Simulation summary

harmonic transition-state theory on r2SCAN+rVV10//rev-vdW-DF2 predicts that the reaction AlH3(N(CH3)3)* → AlH3* + N(CH3)3* on Al-terminated RuAl(100) precovered with 22.3 Ru per nm² (1.07 nm² cell) (remark: the same calculation in rev-vdW-DF2 missed its lab check on clean surfaces' barriers; a bond is so stretched that an adsorbate may be little more than its pieces; the program warned about an electronic state; a pose with a barely broken bond is lower; an adsorbed state may be short-lived; it may split as it lands; the layer has a lower arrangement that the search missed; the layer is metastable; may be too fast, as any rise to the separated fragments isn't counted) has a log10 of the forward rate coefficient in s⁻¹ at 200 °C of -4.9, a log10 of the forward rate coefficient in s⁻¹ at 300 °C of -1.8 and a log10 of the forward rate coefficient in s⁻¹ at 400 °C of 0.4.
harmonic transition-state theory on optB88-vdW//rev-vdW-DF2 gives the elementary step MoO₂I₂* → MoOI₂* + O* on CO-covered Mo(110) with 10.7 preadsorbed CO per nm² (1.12 nm² cell) (remark: the same calculation in rev-vdW-DF2 missed its lab check on clean surfaces' barriers; the layer rearranges into a higher form than its reference, and a lower one may exist; the saddle has no imaginary mode on a rigid slab; may be too fast, as any rise to the separated fragments isn't counted) a log10 of the forward rate coefficient in s⁻¹ at 200 °C of 4.7, a log10 of the forward rate coefficient in s⁻¹ at 300 °C of 6.1 and a log10 of the forward rate coefficient in s⁻¹ at 400 °C of 7.1.
harmonic transition-state theory on RPBE//rev-vdW-DF2 predicts that cyclo[CH₂CH₂CH₂CH₂CH₂]* → cyclo[CH₂CH₂CH₂CH₂CH]* + H* on Ir(100) (remark: the reactant is unbound in this method, so this means little) has a log10 of the forward rate coefficient in s⁻¹ at 200 °C of 8.0, a log10 of the forward rate coefficient in s⁻¹ at 300 °C of 8.8 and a log10 of the forward rate coefficient in s⁻¹ at 400 °C of 9.5.
harmonic transition-state theory on rev-vdW-DF2 gives the reaction Cu(cyclo[CCHCHCHCH])(P(CH3)3)* → Cu(P(CH3)3)* + cyclo[CCHCHCHCH]* on Al/Cu-terminated θ-CuAl2(101) (remark: this method missed its lab check on barriers) a log10 of the forward rate coefficient in s⁻¹ at 200 °C of 10.4, a log10 of the forward rate coefficient in s⁻¹ at 300 °C of 10.7, a log10 of the forward rate coefficient in s⁻¹ at 400 °C of 10.9 and a log₁₀(k_−1/s⁻¹), reverse step, per site with θ = 1 for each reacting adsorbate, T = 300 °C of 6.8.
harmonic transition-state theory on rev-vdW-DF2 gives the reaction CC(O)O* → CO2* + C* on Rh(100) (remark: this method missed its lab check on barriers) a log10 of the forward rate coefficient in s⁻¹ at 200 °C of 10.0, a log10 of the forward rate coefficient in s⁻¹ at 300 °C of 10.7, a log10 of the forward rate coefficient in s⁻¹ at 400 °C of 11.1 and a log₁₀(k_−1/s⁻¹), reverse step, per site with θ = 1 for each reacting adsorbate, T = 300 °C of 2.7.
harmonic transition-state theory on RPBE//rev-vdW-DF2 predicts that the elementary step ZrBr₄(ads) + AlCl₂(ads) → AlBrCl₂(ads) + ZrBr₃(ads) on Al-terminated D0_23 ZrAl₃(110) has a log10 of the forward rate constant in s⁻¹ at 200 °C, per site at unit coverages of 3.9, a log10 of the forward rate constant in s⁻¹ at 300 °C, per site at unit coverages of 5.4, a log10 of the forward rate constant in s⁻¹ at 400 °C, per site at unit coverages of 6.5 and a log₁₀(k_−1/s⁻¹), reverse step, per site with θ = 1 for each reacting adsorbate, T = 300 °C of 8.3.
harmonic transition-state theory on optB88-vdW//rev-vdW-DF2 predicts that F-precovered Ru(0001) (11.8 × 10¹⁴ F cm⁻²): H₂* → 2 H* (1.02 nm² cell) (remark: the same calculation in rev-vdW-DF2 missed its lab check on clean surfaces' barriers) has a log10 of the forward rate coefficient in s⁻¹ at 200 °C of 2.7, a log10 of the forward rate coefficient in s⁻¹ at 300 °C of 4.0, a log10 of the forward rate coefficient in s⁻¹ at 400 °C of 4.9, a log₁₀(k_−1/s⁻¹), reverse step, per site with θ = 1 for each reacting adsorbate, T = 300 °C of 8.0 and a log10 of the reactive sticking probability at 300 °C, assuming no blocking by the layer of -7.9.
harmonic transition-state theory on rev-vdW-DF2 predicts that the reaction AlCpCl* → AlCl* + (Cp)* on Al-terminated Ni2Al3(10-11) (remark: this method missed its lab check on barriers; the saddle has no imaginary mode on a rigid slab) has a log10 of the forward rate coefficient in s⁻¹ at 200 °C of 8.2, a log10 of the forward rate coefficient in s⁻¹ at 300 °C of 9.2, a log10 of the forward rate coefficient in s⁻¹ at 400 °C of 9.9 and a log₁₀(k_−1/s⁻¹), reverse step, per site with θ = 1 for each reacting adsorbate, T = 300 °C of 3.2.